DFT results

| Crystal | Symmetry | System | Theory | Remark | Result |
|---|---|---|---|---|---|
| unsupported (110) slab of rutile GeO₂ (space group P42/mnm) containing 6 cation layers | - | 2×1 in-plane supercell, bare slab, 2 La replacing Ge plus 1 O vacancy in a 36 Å² cell, dopants in the film's middle layers | one-shot HSE06 on r2SCAN+rVV10 orbitals and geometries | not checked against measurements; the k-mesh can miss a band edge | ionization potential (IP) at the face with the higher vacuum level 9.07 eV; ionization energy (IE) on the side with the lower vacuum energy 7.31 eV; electron affinity Eea of the termination with the higher vacuum energy 7.29 eV; χ (surface with lower E_vac) 5.53 eV; computed band gap Eg (counting any surface states) 1.78 eV |
| Si0.5Ge0.5(100), with OH on each dimer's Si and H on its Ge, on alternate sides of the row | - | C atom (in C2H5; bonded to 2 H and C, and to Si of the surface) of reacted ZnEt2 (split into C2H5Zn (on Ge and O) and C2H5 (on Si)), coverage 0.82 per nm² | HSE06 ΔSCF on r2SCAN+rVV10 geometries | its lab check passed, but had no case like this; one random arrangement of the alloy; other products may be lower | C 1s core ionization energy (relative to the vacuum level of the surface with no adsorbate, calibrated using one experimental peak) 288.48 eV |
| V_As defect in the interface region of Al₂O₃ on In₀.₅Ga₀.₅As(110) | - | depth 3.1 Å into In₀.₅Ga₀.₅As from interface 1 (top In₀.₅Ga₀.₅As(110)/Al₂O₃ interface), bonded to 2 Ga and 2 In | hybrid DFT (HSE06) | one site in one model; one charge is only metastable; includes a wider rearrangement of the stack; not converged with the cell's size; this method missed its lab check; includes rebonding | 1D configuration coordinate offset ΔQ, charge states -1/-2 14.2 amu^½ Å |
| α-Al2O3 | R-3c | C on Al's site next to Zr on Al's site, charge -1, spin 1/2, about C1 symmetry | DD-PBE0 on HSE06 geometries | this charge is never the stable one | total spin population on the Al atoms 0.02 electrons; total spin population on the C atoms 0.70 electrons; total spin population on the O atoms 0.20 electrons; total spin population on the Zr atoms 0.08 electrons |